BaCu4As2 (Cmmm, #65) / HSE12s+SOC / density of states N(E) averaged over approximately EF ± 0.2 eV: 0.280 states/eV per atom
ZnTl2 (I4/mcm), on the lattice of ZnIn2 / LDA / density of states N(E) averaged over approximately EF ± 0.2 eV: 0.353 states/eV per atom
AgHg2Cu3 (P-3m1, #164) / mTASK / density of states N(E) averaged over approximately EF ± 0.2 eV: 0.257 states/eV per atom
RuPt4 (R-3m, #166) / HSE06 / density of states N(E) averaged over approximately EF ± 0.2 eV: 0.989 states/eV per atom